Computed values

## gas-phase dissociation Rh(cod) → Rh + cod, cod: 1,5-cyclooctadiene
PBE0-D3(BJ)//ωB97X-D3(BJ) results
remark: not checked against measurements; a ground state's spin is unsure; an atom's spin-orbit lowering may be too small
bond dissociation energy at 0 K: 2.82 eV

## the gas-phase dissociative electron attachment e⁻ + SbClBr2 → SbBr2⁻ + Cl
B2GP-PLYP-D3(BJ)//ωB97X-D3(BJ) results
remark: not checked against measurements; a ground state's spin is unsure
0 K thermochemical threshold energy: 1.30 eV

## otherwise H-saturated Si(001)(2×1), reaction H2O(g) → OH* + H* (dissociative adsorption) at the two atoms of one dimer (bare Ge and bare Ge), 2.36 nm² cell
transition-state theory on ωB97M-V//r²SCAN+rVV10 results
remark: r2SCAN+rVV10 missed its lab check on barriers
log₁₀ of the first-order rate constant for reaction from the adsorbed state, in s⁻¹, at 800 °C: 8.5
log₁₀ of the first-order rate constant for reaction from the adsorbed state, in s⁻¹, at 1000 °C: 9.0

## gas-phase reaction AlH2(iPr) → AlH + C3H8
PBE0-D3(BJ) results
remark: not checked against measurements
ΔH_rxn at 298 K: 97.7 kJ/mol
ΔS(298 K, 1 bar) for the reaction: 120 J/(mol K)

## surface reaction between N(CH3)2* and HCOOH* giving HN(CH3)2* and HCOO* on molybdenum (321)
r²SCAN+rVV10//rev-vdW-DF2 results
remark: not checked against measurements
reaction energy for separately adsorbed reactants and products: -0.15 eV

## gaseous HfOCl⁻, singlet, anion of: chlorooxohafnium
ωB97X-D3(BJ) results
harmonic vibrational wavenumber (mode 1 of 3, in increasing order): 131 cm^-1
harmonic vibrational wavenumber (mode 2 of 3, in increasing order): 303 cm^-1
harmonic vibrational wavenumber (mode 3 of 3, in increasing order): 912 cm^-1

## amorphous InZnO_x (In/Zn = 1/2), Zn atom (bonded to 4 O; 2.47 Å from the defect) at an O vacancy holding two H (charge +2; as one H on metal and a hydroxyl; the missing O was bonded to 2 In and 2 Zn; nearest metals Zn at 2.0 Å, In at 2.1 Å, In at 2.6 Å, Zn at 3.0 Å and Zn at 3.0 Å)
HSE06 on r²SCAN geometries results
remark: such values missed their lab check; a learned potential made the glass
C_Q (e²qQ/h) of ⁶⁷Zn: 34.2 MHz

## CCHCHC(CH)CHC adsorbed on the Ru(0001) surface
rev-vdW-DF2 results
remark: this method missed its lab check
energy of formation from CH4(g) and H2(g): 6.12 eV

## OH on an unpassivated rutile TiO2(110) surface, coverage 0.87 per nm², intact
r²SCAN+rVV10 results
remark: a self-trapped state could be lower; the gap nearly closes, so it's sensitive to the cell and method; a bond of the surface opens
sum of the net atomic Bader charges over the adsorbate: -0.47 e
adsorption-induced vacuum level shift: 0.22 eV
unsigned net spin moment of the adsorbate by Hirshfeld population analysis: 0.00 Bohr magnetons

## substitutional Cl on the O site in amorphous In-Ga-O (In:Ga = 1:5), at an O site originally bonded to Ga at 1.85 Å, Ga at 1.86 Å, In at 2.18 Å, Fermi level at the conduction band minimum, against ½Cl2 and ½O2
HSE06 hybrid DFT results
remark: a learned potential made the glass; not checked against measurements; one site in one model
E_f (q = +1): 2.39 eV

## LaZnSn in P63/mmc, r2SCAN structure
PBEsol + Boltzmann transport with a constant relaxation time results
remark: the same calculation in r2SCAN missed its lab check on Hall coefficients for a constant mean free path; the mean Hall coefficient's sign depends on the scattering that is assumed
ordinary RH at 295 K (H ∥ a, low-field limit, negative if electron-like): -0.157 ×10⁻¹⁰ m³/C
ordinary weak-field Hall coefficient at 295 K with the field along the c axis (negative for electron-like carriers): 18.8 ×10⁻¹⁰ m³/C
direction-averaged ordinary low-field Hall coefficient RH at 295 K (negative for electrons): 6.16 ×10⁻¹⁰ m³/C

## amorphous indium gallium zinc oxide with an atomic ratio of In:Ga:Zn = 2:2:1, O atom (bonded to 2 Ga and 1 Zn at 1.83 to 1.93 Å), defect-free, quenched sample 3
LAK on r²SCAN geometries results
remark: such values missed their lab check; a learned potential made the glass
NQCC C_Q for ¹⁷O: 4.60 MHz

## interstitial oxygen near the interface between amorphous Al2O3 and the underlying amorphous InGaZnO4, 2.3 Å into the amorphous InGaZnO4 from interface 1, bonded to 2 O at charge +2, bonded to 2 Ga + 1 Zn at charge -2
r2SCAN meta-GGA results
remark: one site in one model; includes a wider rearrangement of the stack; the defect moves or rebonds away from this site; the same calculation in HSE06 missed its lab check
effective correlation energy U (negative for negative-U behavior), charge state +1: -0.20 eV

## β-Si3N4(0001) surface with 6.0 NH2 groups and 6.0 NH groups per nm², etch step (*N)2(*NH)ZrF + HF(g) → (*N)2ZrF2···*NH2 (HF adding across the Zr-N back bond (to *NH); Zr in place of the reacting Si atom; the site also has a dative bond to *NH), 1.50 nm² cell
r²SCAN+rVV10 results
new Zr-F bond length in the product: 2.01 Å
new N-H bond length in the product: 1.03 Å

## gas-phase dissociation ZnCl(OiPr) → ZnCl + OiPr
r²SCAN-D4//ωB97X-D3(BJ) results
remark: not checked against measurements
bond dissociation energy at 0 K: 3.44 eV

## amorphous indium gallium zinc oxide with an atomic ratio of In:Ga:Zn = 1:3:2, O atom (neighbours Ga at 1.86 Å (which has 4 O), Ga at 1.94 Å (4 O), Zn at 2.17 Å (5 O), In at 2.20 Å (5 O)), defect-free, quenched sample 2, 1 eV broadening, energy scale calibrated to ZnO's measured peak
r²SCAN with a full core hole results
remark: not checked against measurements; a learned potential made the glass
X-ray absorption cross-section σ at O K-edge peak 1 of 3: 1.15 Mb
σ_abs at O K-edge peak 2 of 3: 1.03 Mb
O K-edge XANES peak cross-section (peak 3 of 3): 1.09 Mb

## HfF4 surface with (100) orientation, reaction Hf(CH3COO)2* + 2 F* → Hf vacancy + HfF2(CH3COO)2(g) at a top Hf atom (originally bonded to 6 F), 1.52 nm² cell
RPBE//r²SCAN+rVV10 results
remark: not checked against measurements
energy required for desorption of the etch product: 0.84 eV

## Σ3 (112)[1-10] symmetric tilt grain boundary of CsCl-structured RuAl with substitutional Ta on Al sites, 4.59 solute atoms per nm²
r²SCAN + Landauer transport results
remark: this method missed its lab check on pure metals' clean boundaries; may not be converged
ΔγGB (specific resistance change from the clean GB): 0.245 fΩ m²
resistance-area product: 0.901 fΩ m²
average probability of electron reflection: 55.2 %
Landauer conductance per unit cross-sectional area: 0.6127 ×10¹⁵ S/m²

## a-SiO2 with a low mass density, reaction Si-O + HF → Si-F + H-O of one molecule with one Si-O bond, lowest found in a search over such bonds
r²SCAN+rVV10 results
remark: barely checked against measurements; the glass is a bond-switching model; probably about 0.2 eV too low, to judge by coupled cluster on molecules; the attacked bond doesn't fully break
ΔE‡ (relative to the separated gas molecule and glass): 0.35 eV

## melt-quenched amorphous InGaZnO4 (quench rate 3 K/ps), O atom (neighbours Ga at 1.89 Å (which has 5 O), Zn at 2.11 Å (5 O), In at 2.13 Å (6 O), In at 2.25 Å (6 O)), defect-free, quenched sample 8
LAK ΔSCF on r²SCAN geometries results
remark: not checked against measurements; a learned potential made the glass
XPS chemical shift ΔEb of the O 1s level relative to its mean in the defect-free film: 0.21 eV

## distorted, bare (100) slab of cubic TaN, N atom (bonded to 2 H, and to 2 Ta of the surface) of intact adsorbed NH2, coverage 0.65 per nm²
RPBE ΔSCF on r²SCAN+rVV10 geometries results
remark: not checked against measurements; the thin slab distorts; the surface is metastable, as it has a lower form; the slab is probably too thin, so it may be 0.4 eV off
N 1s BE shift from N with 3 bonded H neighbors in NH3 vapor (WF of the adsorbate-free surface added): -3.75 eV

## GaP (gallium monophosphide) in F-43m, cubic, Frank partial bounding an intrinsic stacking fault, Burgers vector 1/3⟨111⟩, line along ⟨110⟩, fault plane (111), lowest core structure found, dipole array with cores 17 Å apart
r2SCAN meta-GGA results
remark: not checked against measurements
most acute bond angle at the phosphorus core: 83 °
θ_max at the P core: 146 °
lower bound of the signed atomic volume change (Voronoi, vs. bulk) at the phosphorus core: -7.7 %
most positive relative deviation of an atom's Voronoi cell volume from its bulk value at the P core: 19.6 %

## paired Y_Zr and V_O at the 180° DW on (100) in o-ZrO2 (Pca2_1), with the tetragonal pattern reversed and the polar layers in register, charge +1, defect at (0, 0, 0) and (0.25, -0.25, -0.25) of the non-polar parent's cell, 3-fold O site, one defect per 51 Å² of wall, wall moving with oxygen crossing the cation plane
r²SCAN+rVV10 results
remark: not checked against measurements; the wall slides freely from some places; a well on the path isn't counted; uncorrected for its images' field, which can attract the wall
overall migration barrier of the domain wall past the defect in the easier direction: 1.003 eV
overall DW propagation barrier across the defect site (harder direction): 1.163 eV

## gas-phase dissociative electron attachment e⁻ + CoMe(CO)4 → CoMe(CO)3⁻ + CO
ωB97M-V//ωB97X-D3(BJ) results
remark: not checked against measurements; the double hybrid and the other functionals disagree
0 K thermochemical threshold energy: -0.40 eV

## Ti(CH3CH(CH3)O)3(NH2) adsorbed on N/Ti-terminated TiN(100)
rev-vdW-DF2 results
Bader net charge Q_ads: -0.73 e
adsorbate-induced work function change, one adsorbate per 1.34 nm²: -0.67 eV
highest harmonic vibrational frequency of the adsorbate: 3467 cm^-1

## aqueous reaction Si(OCH3)3(CH2OC(O)(C(CH3)(=CH2))) + H2O → Si(OH)(OCH3)2(CH2OC(O)(C(CH3)(=CH2))) + CH3OH, undissociated molecules at 1 mol/L in pure water, no explicit solvent
LC-ωPBE-D3(BJ)/SMD//B3LYP-D4 results
remark: checked against only a few measurements
ΔrG(25 °C): -13.7 kJ/mol

## gaseous SnMe3(OiPr), name: isopropoxotrimethyltin
B2GP-PLYP-D3(BJ)//ωB97X-D3(BJ) results
remark: not checked against measurements; the ion is at best metastable
electron affinity E(optimized neutral) − E(optimized anion): -0.34 eV
vertical photodetachment energy of the anion: 1.31 eV

## the gas-phase ion-pair formation e⁻ + SiF2(NiPr2) → SiF(NiPr2)⁺ + F⁻ + e⁻
B2GP-PLYP-D3(BJ)//ωB97X-D3(BJ) results
remark: not checked against measurements
0 K thermochemical threshold energy: 9.48 eV

## gaseous SnCl2(NMe2)⁻, singlet, anion of: dichloro(dimethylamido)tin
ωB97X-D3(BJ) results
Hirshfeld atomic charge of Sn: 0.18 e
Hirshfeld q_min(Cl): -0.41 e
most positive Hirshfeld charge on a single Cl atom: -0.38 e
partial charge of the N(CH₃)₂ ligand by Hirshfeld partitioning: -0.40 e

## YRh2B2C in I4/mmm, tetragonal, r2SCAN structure
HSE06 + Boltzmann transport with a constant mean free path results
remark: the same calculation in r2SCAN missed its lab check
effective carrier density derived from the magnitude of the averaged Hall coefficient at 295 K: 2.77 ×10²² cm⁻³
ratio of Hall mobility to mean free path (in nm) at 295 K: 1.51 cm²/Vs

## cassiterite (tin(IV) oxide), aluminum-vacancy pair (Al(Sn)–V(O)), charge +2, spin 1/2, about Cs symmetry, nucleus: Sn with 6 O at 2.04 to 2.10 Å, 4.91 Å from the atom with the most spin, mean of 2 alike
HSE06 hybrid DFT results
Voronoi atomic spin population ρ: 0.000 electrons

## bare (110) face of tungsten, reaction [C5H7O2]* + Hf(MeCp)2Me(OMe) → Me* + [C5H7O2]Hf(MeCp)2(OMe)* (Hf(MeCp)2Me(OMe) = methoxo(methyl)bis(methylcyclopentadienyl)hafnium) at a full inhibitor layer of acetylacetone (enol) (bound by Hacac → C5H7O2* + ½ H2; 2.7 per nm²), 1.48 nm² cell
rev-vdW-DF2//r²SCAN+rVV10 results
remark: not checked against measurements
reaction energy from the separated reactants to the adsorbed products: 0.32 eV